Relaxed structures from a DFT study of these cases:
- tricarbonyl(cycloheptatriene)molybdenum adsorbed on a full inhibitor layer of ethanol (bound by EtOH → C2H5O* + ½ H2; 6.7 per nm²) on bare TiN(100)
- the reaction Mo(cht)(CO)3 → Mo(cht)(CO)2* + CO* (and then CO leaves to the gas; Mo(cht)(CO)3 = tricarbonyl(cycloheptatriene)molybdenum) at a full inhibitor layer of ethanol (bound by EtOH → C2H5O* + ½ H2; 6.7 per nm²) on bare TiN(100)
- the reaction Mo(cht)(CO)3 → C10H7MoO3* + H* (by C-H scission, on the surface's metal atoms; Mo(cht)(CO)3 = tricarbonyl(cycloheptatriene)molybdenum) at a full inhibitor layer of ethanol (bound by EtOH → C2H5O* + ½ H2; 6.7 per nm²) on bare TiN(100)
- the reaction [C2H5O]* + Mo(cht)(CO)3 → [C2H5O]Mo(cht)(CO)2* + CO (Mo(cht)(CO)3 = tricarbonyl(cycloheptatriene)molybdenum) at a full inhibitor layer of ethanol (bound by EtOH → C2H5O* + ½ H2; 6.7 per nm²) on bare TiN(100)
- tricarbonyl(cycloheptatriene)molybdenum adsorbed on a full inhibitor layer of ethanol (bound by EtOH → C2H5O* + ½ H2; 6.7 per nm²), less one molecule per cell, on bare TiN(100)
- the reaction Mo(cht)(CO)3 → Mo(cht)(CO)2* + CO* (and then CO leaves to the gas; Mo(cht)(CO)3 = tricarbonyl(cycloheptatriene)molybdenum) at a full inhibitor layer of ethanol (bound by EtOH → C2H5O* + ½ H2; 6.7 per nm²), less one molecule per cell, on bare TiN(100)
- the reaction Mo(cht)(CO)3 → C10H7MoO3* + H* (by C-H scission, on the surface's metal atoms; Mo(cht)(CO)3 = tricarbonyl(cycloheptatriene)molybdenum) at a full inhibitor layer of ethanol (bound by EtOH → C2H5O* + ½ H2; 6.7 per nm²), less one molecule per cell, on bare TiN(100)
- the reaction [C2H5O]* + Mo(cht)(CO)3 → [C2H5O]Mo(cht)(CO)2* + CO (Mo(cht)(CO)3 = tricarbonyl(cycloheptatriene)molybdenum) at a full inhibitor layer of ethanol (bound by EtOH → C2H5O* + ½ H2; 6.7 per nm²), less one molecule per cell, on bare TiN(100)

They can include metastable forms and reference structures, such as a clean host or a free molecule. Learned potentials proposed many of the starting structures, and made any amorphous part.

A slab (C33H68MoN80O14Ti80), relaxed in r2SCAN+rVV10 with the first 80 atoms held:
276
Lattice="13.3585 0 0 0 13.3585 0 0 0 30" pbc="T T F"
N 0 0 6
N 6.679 0 6
Ti 4.676 0.668 6
Ti 11.355 0.668 6
N 2.672 1.336 6
N 9.351 1.336 6
Ti 0.668 2.004 6
Ti 7.347 2.004 6
N 5.343 2.672 6
N 12.023 2.672 6
Ti 3.34 3.34 6
Ti 10.019 3.34 6
N 1.336 4.008 6
N 8.015 4.008 6
Ti 6.011 4.676 6
Ti 12.691 4.676 6
N 4.008 5.343 6
N 10.687 5.343 6
Ti 2.004 6.011 6
Ti 8.683 6.011 6
N 0 6.679 6
N 6.679 6.679 6
Ti 4.676 7.347 6
Ti 11.355 7.347 6
N 2.672 8.015 6
N 9.351 8.015 6
Ti 0.668 8.683 6
Ti 7.347 8.683 6
N 5.343 9.351 6
N 12.023 9.351 6
Ti 3.34 10.019 6
Ti 10.019 10.019 6
N 1.336 10.687 6
N 8.015 10.687 6
Ti 6.011 11.355 6
Ti 12.691 11.355 6
N 4.008 12.023 6
N 10.687 12.023 6
Ti 2.004 12.691 6
Ti 8.683 12.691 6
Ti 0 0 8.112
Ti 6.679 0 8.112
N 4.676 0.668 8.112
N 11.355 0.668 8.112
Ti 2.672 1.336 8.112
Ti 9.351 1.336 8.112
N 0.668 2.004 8.112
N 7.347 2.004 8.112
Ti 5.343 2.672 8.112
Ti 12.023 2.672 8.112
N 3.34 3.34 8.112
N 10.019 3.34 8.112
Ti 1.336 4.008 8.112
Ti 8.015 4.008 8.112
N 6.011 4.676 8.112
N 12.691 4.676 8.112
Ti 4.008 5.343 8.112
Ti 10.687 5.343 8.112
N 2.004 6.011 8.112
N 8.683 6.011 8.112
Ti 0 6.679 8.112
Ti 6.679 6.679 8.112
N 4.676 7.347 8.112
N 11.355 7.347 8.112
Ti 2.672 8.015 8.112
Ti 9.351 8.015 8.112
N 0.668 8.683 8.112
N 7.347 8.683 8.112
Ti 5.343 9.351 8.112
Ti 12.023 9.351 8.112
N 3.34 10.019 8.112
N 10.019 10.019 8.112
Ti 1.336 10.687 8.112
Ti 8.015 10.687 8.112
N 6.011 11.355 8.112
N 12.691 11.355 8.112
Ti 4.008 12.023 8.112
Ti 10.687 12.023 8.112
N 2.004 12.691 8.112
N 8.683 12.691 8.112
Ti 4.67 0.64 10.221
Ti 11.35 0.683 10.218
N 9.348 1.332 10.241
Ti 0.668 2.007 10.217
Ti 7.35 2.001 10.231
N 5.347 2.672 10.243
Ti 3.342 3.332 10.222
Ti 10.026 3.365 10.222
N 1.333 4.021 10.234
Ti 12.651 4.647 10.214
Ti 6.02 4.71 10.221
Ti 2.042 6.04 10.216
Ti 8.678 5.974 10.222
N 0.003 6.669 10.234
Ti 4.669 7.319 10.221
Ti 11.351 7.36 10.223
N 9.349 8.013 10.245
Ti 0.666 8.684 10.218
Ti 7.35 8.686 10.227
N 5.346 9.352 10.243
Ti 3.342 10.009 10.219
Ti 10.026 10.043 10.223
N 1.333 10.699 10.235
Ti 12.652 11.323 10.212
Ti 6.019 11.39 10.224
Ti 8.673 12.648 10.227
Ti 2.043 12.719 10.21
N 0.002 13.347 10.234
N 6.682 0.005 10.263
N 2.675 1.342 10.256
N 12.02 2.666 10.257
N 8.013 4 10.264
N 4.011 5.337 10.265
N 10.684 5.351 10.264
N 6.683 6.685 10.261
N 2.674 8.021 10.254
N 12.019 9.345 10.257
N 8.012 10.679 10.267
N 4.01 12.016 10.263
N 10.683 12.029 10.269
Ti -0.001 0.017 12.201
Ti 9.355 1.337 12.213
Ti 5.343 2.669 12.211
Ti 1.332 3.993 12.211
Ti 0 6.7 12.201
Ti 9.355 8.021 12.215
Ti 5.343 9.349 12.21
Ti 1.334 10.675 12.205
N 4.672 0.681 12.312
N 11.366 0.678 12.286
N 0.666 2.003 12.294
N 7.347 1.997 12.308
N 3.336 3.333 12.306
N 10.026 3.322 12.311
N 6.018 4.663 12.304
N 12.702 4.675 12.302
N 1.987 6.016 12.325
N 8.685 6.018 12.307
N 4.674 7.362 12.306
N 11.361 7.356 12.312
N 0.667 8.685 12.301
N 7.347 8.683 12.301
N 3.336 10.011 12.306
N 10.025 10.007 12.323
N 6.006 11.343 12.3
N 12.707 11.357 12.322
N 1.983 12.691 12.311
N 8.678 12.695 12.306
Ti 10.705 5.333 12.543
Ti 3.991 5.352 12.535
Ti 3.985 12.029 12.544
Ti 10.707 12.01 12.512
Ti 2.668 1.347 12.559
Ti 12.03 2.664 12.59
Ti 8.009 4.001 12.572
Ti 6.697 6.673 12.559
Ti 2.672 8.03 12.572
Ti 12.029 9.346 12.6
Ti 8.004 10.675 12.621
Ti 6.689 13.351 12.574
O 6.647 0.096 14.391
O 2.546 1.339 14.373
O 12.105 2.654 14.397
O 8.036 3.901 14.374
O 4.013 5.192 14.352
O 10.721 5.473 14.364
O 6.669 6.792 14.368
O 2.58 8.018 14.387
O 12.162 9.381 14.402
O 7.948 10.646 14.392
O 3.942 11.886 14.353
O 10.708 12.26 14.355
H 10.139 0.874 14.459
H 0.012 5.008 14.802
H 4.259 3.226 14.862
H 1.212 3.672 14.907
H 10.533 7.442 14.884
H 4.197 9.933 14.914
H 6.163 8.682 14.952
H 0.696 0.868 15.11
H 6.198 1.956 15.111
H 5.674 4.292 15.12
H 0.669 9.851 15.109
C 10.11 13.294 15.056
H 4.875 0.77 15.159
C 4.58 4.227 15.199
H 2.101 6.197 15.158
H 9.105 6.413 15.197
C 10.205 6.449 15.233
H 0.799 7.41 15.197
H 4.924 7.435 15.204
C 1.763 0.697 15.342
C 5.954 0.9 15.311
H 8.457 2.146 15.326
C 1.883 7.253 15.338
C 6.001 7.637 15.265
C 4.399 10.949 15.29
H 1.95 12.976 15.294
H 9.055 13.073 15.253
C 8.632 3.227 15.442
H 9.717 3.396 15.401
C 0.357 4.162 15.396
C 12.966 9.977 15.391
H 5.484 11.072 15.392
H 12.748 11.054 15.416
C 12.577 3.186 15.598
H 9.325 8.905 15.816
H 10.159 10.456 15.85
C 8.025 10.606 15.785
H 11.906 0.481 16.1
H 11.75 3.701 16.104
H 12.9 2.36 16.245
C 9.291 9.916 16.226
H 7.145 10.08 16.176
H 7.979 11.631 16.171
C 10.862 0.284 16.338
H 0.711 4.543 16.358
H 2.629 10.965 16.526
C 4.135 4.424 16.635
C 3.704 11.125 16.625
C 6.333 0.553 16.738
C 2.091 1.231 16.724
H 3.048 4.376 16.711
C 10.704 6.243 16.651
H 11.796 6.248 16.675
C 6.511 7.445 16.679
C 2.291 7.638 16.745
H 12.857 8.271 16.701
C 12.715 9.35 16.748
H 10.408 1.179 16.763
H 1.911 2.305 16.774
H 6.995 3.46 16.837
C 8.056 3.703 16.763
H 7.573 7.687 16.752
H 7.404 0.699 16.909
H 8.166 4.784 16.855
H 3.36 7.467 16.884
H 2.081 8.688 16.943
H 3.145 1.056 16.95
H 4.461 5.392 17.015
H 6.377 6.408 16.992
H 3.862 12.131 17.019
H 10.795 12.759 17.024
H 6.091 12.87 16.958
H 10.355 5.291 17.056
H 11.701 9.547 17.09
H 4.554 3.641 17.273
H 10.346 7.044 17.302
H 9.33 9.852 17.315
H 5.786 1.187 17.441
H 5.964 8.089 17.373
H 4.087 10.404 17.352
H 1.488 0.733 17.484
H 1.749 7.034 17.478
H 0.049 9.757 17.484
H 8.572 3.227 17.601
H 10.821 2.814 18.107
H 13.132 2.671 18.415
O 0.829 11.792 18.534
C 13.156 12.318 18.615
C 11.154 2.29 19
Mo 11.484 13.252 19.019
C 12.514 2.21 19.177
C 10.77 11.474 19.246
H 9.09 1.912 19.437
O 10.352 10.405 19.441
C 10.099 1.671 19.748
H 0.91 1.7 20.256
C 13.194 1.754 20.44
C 12.706 0.377 20.833
C 10.215 0.72 20.777
H 9.279 0.315 21.146
H 0.106 13.052 21.198
C 11.395 0.089 21.259
H 13.044 2.481 21.251
H 11.237 12.577 21.887

A slab (C32H63MoN80O14Ti80), relaxed in r2SCAN+rVV10 with the first 80 atoms held:
270
Lattice="13.3585 0 0 0 13.3585 0 0 0 30" pbc="T T F"
N 0 0 6
N 6.679 0 6
Ti 4.676 0.668 6
Ti 11.355 0.668 6
N 2.672 1.336 6
N 9.351 1.336 6
Ti 0.668 2.004 6
Ti 7.347 2.004 6
N 5.343 2.672 6
N 12.023 2.672 6
Ti 3.34 3.34 6
Ti 10.019 3.34 6
N 1.336 4.008 6
N 8.015 4.008 6
Ti 6.011 4.676 6
Ti 12.691 4.676 6
N 4.008 5.343 6
N 10.687 5.343 6
Ti 2.004 6.011 6
Ti 8.683 6.011 6
N 0 6.679 6
N 6.679 6.679 6
Ti 4.676 7.347 6
Ti 11.355 7.347 6
N 2.672 8.015 6
N 9.351 8.015 6
Ti 0.668 8.683 6
Ti 7.347 8.683 6
N 5.343 9.351 6
N 12.023 9.351 6
Ti 3.34 10.019 6
Ti 10.019 10.019 6
N 1.336 10.687 6
N 8.015 10.687 6
Ti 6.011 11.355 6
Ti 12.691 11.355 6
N 4.008 12.023 6
N 10.687 12.023 6
Ti 2.004 12.691 6
Ti 8.683 12.691 6
Ti 0 0 8.112
Ti 6.679 0 8.112
N 4.676 0.668 8.112
N 11.355 0.668 8.112
Ti 2.672 1.336 8.112
Ti 9.351 1.336 8.112
N 0.668 2.004 8.112
N 7.347 2.004 8.112
Ti 5.343 2.672 8.112
Ti 12.023 2.672 8.112
N 3.34 3.34 8.112
N 10.019 3.34 8.112
Ti 1.336 4.008 8.112
Ti 8.015 4.008 8.112
N 6.011 4.676 8.112
N 12.691 4.676 8.112
Ti 4.008 5.343 8.112
Ti 10.687 5.343 8.112
N 2.004 6.011 8.112
N 8.683 6.011 8.112
Ti 0 6.679 8.112
Ti 6.679 6.679 8.112
N 4.676 7.347 8.112
N 11.355 7.347 8.112
Ti 2.672 8.015 8.112
Ti 9.351 8.015 8.112
N 0.668 8.683 8.112
N 7.347 8.683 8.112
Ti 5.343 9.351 8.112
Ti 12.023 9.351 8.112
N 3.34 10.019 8.112
N 10.019 10.019 8.112
Ti 1.336 10.687 8.112
Ti 8.015 10.687 8.112
N 6.011 11.355 8.112
N 12.691 11.355 8.112
Ti 4.008 12.023 8.112
Ti 10.687 12.023 8.112
N 2.004 12.691 8.112
N 8.683 12.691 8.112
Ti 4.675 0.639 10.223
Ti 11.362 0.711 10.216
N 9.349 1.332 10.243
Ti 0.671 2.006 10.222
Ti 7.352 2.008 10.229
N 5.346 2.673 10.246
Ti 3.339 3.334 10.227
Ti 10.024 3.366 10.225
N 1.332 4.021 10.239
Ti 12.651 4.64 10.218
Ti 6.016 4.712 10.223
Ti 2.041 6.039 10.22
Ti 8.677 5.978 10.227
N 0.003 6.668 10.237
Ti 4.667 7.319 10.222
Ti 11.353 7.36 10.222
N 9.346 8.005 10.236
Ti 0.667 8.685 10.22
Ti 7.346 8.681 10.223
N 5.343 9.35 10.245
Ti 3.335 10.01 10.222
Ti 10.019 10.019 10.22
N 1.339 10.699 10.232
Ti 12.682 11.315 10.217
Ti 6.016 11.384 10.221
N 10.683 12.033 10.236
Ti 2.041 12.722 10.212
Ti 8.645 12.656 10.21
N 0.003 13.349 10.236
N 6.678 0.006 10.265
N 2.676 1.343 10.26
N 12.02 2.669 10.263
N 8.013 4.002 10.264
N 4.01 5.337 10.267
N 10.684 5.351 10.265
N 6.681 6.684 10.263
N 2.673 8.021 10.257
N 12.021 9.346 10.255
N 8.011 10.678 10.259
N 4.01 12.016 10.267
Ti 13.352 0.015 12.207
Ti 9.358 1.333 12.214
Ti 5.342 2.668 12.214
Ti 1.329 3.994 12.221
Ti 13.355 6.704 12.205
Ti 9.36 8.027 12.216
Ti 5.342 9.35 12.212
Ti 1.327 10.68 12.21
Ti 10.693 12.006 12.208
N 4.674 0.68 12.315
N 11.349 0.651 12.349
N 0.665 2.002 12.298
N 7.35 1.999 12.303
N 3.336 3.334 12.312
N 10.027 3.322 12.312
N 6.017 4.665 12.31
N 12.697 4.677 12.31
N 1.986 6.018 12.328
N 8.682 6.018 12.303
N 4.671 7.364 12.311
N 11.362 7.364 12.311
N 0.66 8.688 12.308
N 7.347 8.689 12.307
N 3.335 10.011 12.305
N 10.03 10.017 12.309
N 6.016 11.336 12.306
N 12.694 11.367 12.344
N 1.985 12.691 12.322
N 8.699 12.69 12.323
Ti 10.707 5.337 12.545
Ti 3.993 12.029 12.54
Ti 2.667 1.343 12.569
Ti 12.025 2.659 12.605
Ti 8.009 4.006 12.565
Ti 3.991 5.353 12.553
Ti 6.695 6.679 12.573
Ti 2.671 8.033 12.578
Ti 12.022 9.355 12.579
Ti 8.011 10.67 12.565
Ti 6.699 13.35 12.557
O 6.681 0.094 14.373
O 2.564 1.331 14.381
O 12.111 2.642 14.412
O 8.056 3.886 14.369
O 4.014 5.205 14.364
O 10.703 5.515 14.359
O 6.68 6.811 14.371
O 2.564 8.043 14.395
O 12.118 9.43 14.406
O 8.136 10.661 14.374
O 4.002 11.864 14.355
H 1.244 3.67 14.845
H 0.032 5.003 14.776
H 10.26 7.469 14.822
H 4.339 9.903 14.842
H 4.262 3.257 14.937
H 10.003 11.176 15.048
H 6.186 1.925 15.141
H 6.41 8.709 15.077
H 0.653 9.856 15.079
H 4.902 0.697 15.169
H 8.524 2.069 15.176
C 4.582 4.267 15.244
H 5.676 4.33 15.161
H 2.052 6.232 15.168
H 9.022 6.258 15.247
C 10.102 6.447 15.221
H 0.751 7.448 15.15
C 4.536 10.914 15.237
H 12.837 11.184 15.19
H 0.823 0.816 15.319
C 5.977 0.856 15.316
H 9.781 3.322 15.295
C 1.831 7.291 15.329
H 5.042 7.584 15.303
C 6.137 7.674 15.336
C 12.957 10.093 15.31
H 5.625 11.055 15.293
C 1.913 0.67 15.428
C 8.7 3.146 15.365
C 0.399 4.158 15.357
C 8.943 11.24 15.357
H 8.676 12.302 15.448
H 2.12 12.953 15.351
C 12.633 3.175 15.596
H 11.814 0.483 16.144
H 11.823 3.672 16.147
H 12.989 2.351 16.225
H 0.775 4.531 16.311
H 11.796 6.512 16.549
H 2.817 10.859 16.533
C 10.714 6.366 16.606
H 9.075 9.478 16.587
C 3.894 11.031 16.606
C 6.394 0.479 16.724
C 8.175 3.533 16.735
C 4.138 4.515 16.672
C 6.665 7.344 16.719
C 2.185 7.685 16.748
C 12.632 9.685 16.733
C 8.755 10.518 16.676
H 9.629 0.984 16.788
H 3.476 1.108 16.832
C 2.393 1.219 16.758
H 7.106 3.328 16.816
H 3.053 4.448 16.762
H 7.741 7.515 16.775
H 7.454 0.687 16.875
H 2.15 2.277 16.853
H 8.332 4.598 16.91
H 3.253 7.539 16.92
H 12.739 8.607 16.853
H 1.947 8.731 16.939
H 6.229 12.773 16.899
H 4.448 5.506 17.006
H 6.472 6.299 16.964
H 11.602 9.957 16.974
H 7.702 10.532 16.967
H 4.056 12.024 17.028
C 11.52 0.119 17.124
H 10.523 5.394 17.064
H 4.58 3.772 17.341
H 10.298 7.136 17.26
H 4.312 10.287 17.29
H 13.298 10.182 17.441
C 10.207 0.419 17.509
H 5.826 1.048 17.465
H 8.696 2.984 17.523
H 1.635 7.067 17.463
H 6.181 7.974 17.47
H 9.337 10.999 17.465
H 0.192 12.994 17.515
H 1.943 0.693 17.603
C 12.551 12.887 17.921
O 0.546 3.328 18.689
C 9.579 0.175 18.774
C 13.102 2.509 18.845
H 8.653 0.718 18.937
Mo 11.617 1.269 19.201
H 10.825 10.898 19.178
C 12.434 12.34 19.186
C 10.671 2.98 19.476
O 10.194 4.019 19.635
H 0.003 12.08 19.683
C 11.163 11.766 19.76
C 10.09 12.825 19.844
H 11.369 11.406 20.767
H 9.526 12.882 20.768
C 12.145 1.276 21.109
O 12.445 1.215 22.218

A slab (C32H63MoN80O14Ti80), relaxed in r2SCAN+rVV10 with the first 80 atoms held:
270
Lattice="13.3585 0 0 0 13.3585 0 0 0 30" pbc="T T F"
N 0 0 6
N 6.679 0 6
Ti 4.676 0.668 6
Ti 11.355 0.668 6
N 2.672 1.336 6
N 9.351 1.336 6
Ti 0.668 2.004 6
Ti 7.347 2.004 6
N 5.343 2.672 6
N 12.023 2.672 6
Ti 3.34 3.34 6
Ti 10.019 3.34 6
N 1.336 4.008 6
N 8.015 4.008 6
Ti 6.011 4.676 6
Ti 12.691 4.676 6
N 4.008 5.343 6
N 10.687 5.343 6
Ti 2.004 6.011 6
Ti 8.683 6.011 6
N 0 6.679 6
N 6.679 6.679 6
Ti 4.676 7.347 6
Ti 11.355 7.347 6
N 2.672 8.015 6
N 9.351 8.015 6
Ti 0.668 8.683 6
Ti 7.347 8.683 6
N 5.343 9.351 6
N 12.023 9.351 6
Ti 3.34 10.019 6
Ti 10.019 10.019 6
N 1.336 10.687 6
N 8.015 10.687 6
Ti 6.011 11.355 6
Ti 12.691 11.355 6
N 4.008 12.023 6
N 10.687 12.023 6
Ti 2.004 12.691 6
Ti 8.683 12.691 6
Ti 0 0 8.112
Ti 6.679 0 8.112
N 4.676 0.668 8.112
N 11.355 0.668 8.112
Ti 2.672 1.336 8.112
Ti 9.351 1.336 8.112
N 0.668 2.004 8.112
N 7.347 2.004 8.112
Ti 5.343 2.672 8.112
Ti 12.023 2.672 8.112
N 3.34 3.34 8.112
N 10.019 3.34 8.112
Ti 1.336 4.008 8.112
Ti 8.015 4.008 8.112
N 6.011 4.676 8.112
N 12.691 4.676 8.112
Ti 4.008 5.343 8.112
Ti 10.687 5.343 8.112
N 2.004 6.011 8.112
N 8.683 6.011 8.112
Ti 0 6.679 8.112
Ti 6.679 6.679 8.112
N 4.676 7.347 8.112
N 11.355 7.347 8.112
Ti 2.672 8.015 8.112
Ti 9.351 8.015 8.112
N 0.668 8.683 8.112
N 7.347 8.683 8.112
Ti 5.343 9.351 8.112
Ti 12.023 9.351 8.112
N 3.34 10.019 8.112
N 10.019 10.019 8.112
Ti 1.336 10.687 8.112
Ti 8.015 10.687 8.112
N 6.011 11.355 8.112
N 12.691 11.355 8.112
Ti 4.008 12.023 8.112
Ti 10.687 12.023 8.112
N 2.004 12.691 8.112
N 8.683 12.691 8.112
Ti 4.675 0.64 10.223
Ti 11.362 0.71 10.216
N 9.35 1.332 10.243
Ti 0.671 2.007 10.223
Ti 7.352 2.008 10.229
N 5.346 2.674 10.246
Ti 3.339 3.334 10.227
Ti 10.024 3.366 10.225
N 1.332 4.021 10.239
Ti 12.651 4.64 10.219
Ti 6.016 4.712 10.223
Ti 2.041 6.039 10.22
Ti 8.677 5.978 10.227
N 0.003 6.668 10.236
Ti 4.667 7.319 10.222
Ti 11.353 7.36 10.222
N 9.346 8.005 10.236
Ti 0.667 8.685 10.22
Ti 7.346 8.681 10.223
N 5.343 9.35 10.245
Ti 3.335 10.01 10.222
Ti 10.019 10.019 10.22
N 1.339 10.699 10.232
Ti 12.682 11.315 10.217
Ti 6.016 11.384 10.221
N 10.684 12.033 10.236
Ti 2.041 12.722 10.212
Ti 8.645 12.656 10.21
N 0.003 13.349 10.236
N 6.678 0.006 10.265
N 2.676 1.343 10.26
N 12.02 2.669 10.264
N 8.013 4.002 10.264
N 4.01 5.337 10.268
N 10.684 5.351 10.265
N 6.681 6.684 10.263
N 2.673 8.021 10.257
N 12.021 9.346 10.255
N 8.011 10.678 10.259
N 4.01 12.016 10.266
Ti 13.352 0.015 12.207
Ti 9.358 1.332 12.214
Ti 5.342 2.668 12.214
Ti 1.329 3.994 12.221
Ti 13.355 6.704 12.205
Ti 9.36 8.027 12.215
Ti 5.342 9.35 12.212
Ti 1.327 10.68 12.21
Ti 10.693 12.006 12.208
N 4.674 0.68 12.315
N 11.349 0.651 12.349
N 0.665 2.002 12.298
N 7.35 1.999 12.303
N 3.335 3.334 12.312
N 10.027 3.322 12.312
N 6.017 4.665 12.31
N 12.697 4.677 12.31
N 1.986 6.018 12.328
N 8.682 6.018 12.303
N 4.671 7.364 12.311
N 11.362 7.364 12.311
N 0.66 8.688 12.308
N 7.347 8.689 12.307
N 3.335 10.011 12.304
N 10.03 10.017 12.309
N 6.016 11.336 12.305
N 12.694 11.367 12.344
N 1.986 12.691 12.322
N 8.7 12.69 12.323
Ti 10.708 5.337 12.545
Ti 3.993 12.029 12.538
Ti 2.668 1.343 12.57
Ti 12.025 2.659 12.606
Ti 8.009 4.006 12.565
Ti 3.991 5.353 12.553
Ti 6.695 6.68 12.574
Ti 2.671 8.033 12.579
Ti 12.022 9.356 12.579
Ti 8.011 10.669 12.565
Ti 6.699 13.35 12.557
O 6.682 0.093 14.373
O 2.564 1.329 14.381
O 12.112 2.64 14.413
O 8.056 3.886 14.368
O 4.015 5.204 14.363
O 10.704 5.515 14.359
O 6.681 6.81 14.372
O 2.563 8.043 14.397
O 12.117 9.43 14.406
O 8.135 10.66 14.373
O 4.005 11.862 14.353
H 1.251 3.658 14.839
H 0.045 4.996 14.771
H 10.279 7.471 14.828
H 4.356 9.901 14.826
H 4.272 3.256 14.932
H 6.188 1.923 15.143
H 0.751 7.44 15.149
H 6.422 8.707 15.087
H 0.65 9.852 15.085
H 10.003 11.168 15.053
H 4.903 0.697 15.168
H 8.528 2.069 15.173
C 4.587 4.267 15.241
H 5.681 4.335 15.159
H 2.057 6.229 15.166
H 9.026 6.271 15.241
C 10.108 6.45 15.222
C 4.547 10.911 15.228
H 12.835 11.18 15.198
H 0.828 0.804 15.323
C 5.978 0.855 15.316
H 9.781 3.325 15.295
C 1.832 7.286 15.328
H 5.047 7.59 15.307
C 6.143 7.672 15.341
C 12.954 10.089 15.315
H 5.635 11.058 15.284
H 2.131 12.947 15.349
C 1.919 0.662 15.429
C 8.701 3.146 15.364
C 0.41 4.15 15.352
C 8.942 11.237 15.358
H 8.679 12.3 15.448
C 12.64 3.172 15.596
H 11.806 0.491 16.145
H 11.835 3.673 16.149
H 12.996 2.348 16.225
H 0.791 4.524 16.304
H 2.83 10.833 16.524
C 10.712 6.355 16.609
H 11.796 6.488 16.557
H 9.061 9.474 16.59
C 3.905 11.012 16.598
C 6.393 0.475 16.724
C 8.172 3.529 16.733
C 4.142 4.509 16.67
C 6.667 7.333 16.722
C 2.184 7.678 16.749
C 12.624 9.676 16.735
C 8.747 10.517 16.678
H 9.622 0.985 16.794
H 3.483 1.107 16.83
C 2.399 1.212 16.759
H 7.104 3.319 16.812
H 3.058 4.43 16.761
H 7.745 7.494 16.78
H 7.453 0.679 16.875
H 2.15 2.268 16.857
H 8.323 4.595 16.908
H 3.253 7.54 16.92
H 12.728 8.597 16.85
H 1.937 8.722 16.943
H 6.225 12.769 16.899
H 4.441 5.503 17.005
H 6.466 6.288 16.963
H 11.594 9.949 16.974
H 7.694 10.536 16.966
H 4.059 12.004 17.027
C 11.515 0.123 17.124
H 10.507 5.384 17.063
H 4.592 3.77 17.338
H 10.303 7.128 17.264
H 4.329 10.267 17.276
H 13.288 10.168 17.447
C 10.202 0.419 17.513
H 5.827 1.046 17.465
H 8.694 2.983 17.522
H 1.638 7.054 17.461
H 6.187 7.963 17.476
H 9.329 10.995 17.468
H 0.189 13.001 17.512
H 1.955 0.681 17.603
C 12.549 12.891 17.918
O 0.574 3.304 18.707
C 9.576 0.172 18.778
H 8.65 0.714 18.943
C 13.12 2.494 18.858
Mo 11.618 1.269 19.2
H 10.825 10.897 19.174
C 12.434 12.34 19.182
C 10.68 2.986 19.457
O 10.203 4.026 19.611
H 0.004 12.078 19.676
C 11.164 11.764 19.757
C 10.091 12.822 19.845
H 11.372 11.402 20.764
H 9.532 12.88 20.771
C 12.124 1.272 21.113
O 12.409 1.204 22.226
